Calculated properties

| compound | space group | method | result |
|---|---|---|---|
| YVFe11 | Imm2, orthorhombic | r2SCAN | Bader volume averaged over Y sites 14.3 Å³; Bader volume averaged over V sites 11.3 Å³; Bader volume averaged over Fe sites 13.4 Å³ |
| La2RuGa | P2_1/m, monoclinic | r2SCAN | Bader volume averaged over La sites 25.2 Å³; Bader volume averaged over Ru sites 26.8 Å³; Bader volume averaged over Ga sites 25.5 Å³ |
| Sr3MgPt8 | R3m, rhombohedral | r2SCAN | Bader volume averaged over Sr sites 16.4 Å³; Bader volume averaged over Mg sites 7.2 Å³; Bader volume averaged over Pt sites 21.8 Å³ |
| C17H13NO3 | P-1, triclinic | r2SCAN+rVV10 | Bader volume averaged over C sites 9.9 Å³; Bader volume averaged over H sites 6.5 Å³; Bader volume averaged over O sites 15.7 Å³; Bader volume averaged over N sites 16.1 Å³ |
| Y2CoSe | Cmcm, orthorhombic | r2SCAN | Bader volume averaged over Y sites 17.4 Å³; Bader volume averaged over Co sites 25.5 Å³; Bader volume averaged over Se sites 31.0 Å³ |
| Na2Cu2S3 | C2/m, monoclinic | r2SCAN | Bader volume averaged over Na sites 9.0 Å³; Bader volume averaged over Cu sites 13.1 Å³; Bader volume averaged over S sites 27.2 Å³ |
| MnPt5Zn4 | P4/mmm | r2SCAN | Bader volume averaged over Mn sites 10.2 Å³; Bader volume averaged over Pt sites 18.4 Å³; Bader volume averaged over Zn sites 10.1 Å³ |
| La3Rh9P2 | P-3m1 | r2SCAN | Bader volume averaged over La sites 18.8 Å³; Bader volume averaged over Rh sites 18.1 Å³; Bader volume averaged over P sites 12.1 Å³ |
| layered double perovskite Cs4Bi2CdCl12 | - | r2SCAN+rVV10 | Bader volume averaged over Cs sites 38.7 Å³; Bader volume averaged over Bi sites 19.9 Å³; Bader volume averaged over Cd sites 15.2 Å³; Bader volume averaged over Cl sites 32.9 Å³ |
| ordered Hf2.5Ti0.5In2 | P4/mmm, tetragonal | r2SCAN | Bader volume averaged over Hf sites 19.9 Å³; Bader volume averaged over Ti sites 14.4 Å³; Bader volume averaged over In sites 24.4 Å³ |
| Na2ScCrS4 | P2/m | r2SCAN | Bader volume averaged over Na sites 8.9 Å³; Bader volume averaged over Sc sites 9.8 Å³; Bader volume averaged over Cr sites 10.1 Å³; Bader volume averaged over S sites 28.5 Å³ |
| Mn2PdPt | I4/mmm | r2SCAN | Bader volume averaged over Mn sites 10.8 Å³; Bader volume averaged over Pd sites 16.9 Å³; Bader volume averaged over Pt sites 20.2 Å³ |